Computed values

HfZrO4 (Pc), C on O's site next to Si on Hf's site, polar orthorhombic phase, Hf and Zr in alternate (001) planes, charge -1, spin 1/2, on the O site with 2 Hf and 2 Zr at a mean 2.19 Å, about C1 symmetry, nucleus: Si with 3 O at 1.67 to 1.74 Å and 1 C at 1.87 Å, part of the defect, 1.87 Å from the atom with the most spin by r2SCAN on HSE06 geometries (remark: this charge is never the stable one) => net spin on the atom (in its Voronoi cell) -0.001 electrons
amorphous Al2O3 slab bearing 7.2 OH per square nanometer of surface, band of the O-H stretch of hydrogen-bonded OH bonded to two Al (the lower in wavenumber of 2 such; one mode per cell) at the reacting site after the step O-H* + HfCl4 → O-HfCl3* + HCl, 1.1 nm² cell by r2SCAN+rVV10 (remark: such values missed their lab check in r2SCAN+rVV10; one small patch, and a learned potential made the glass; other bonds also changed, which the equation doesn't show; the product may have lower forms) => harmonic wavenumber 2997 cm-1, harmonic wavenumber with D in place of H 2185 cm-1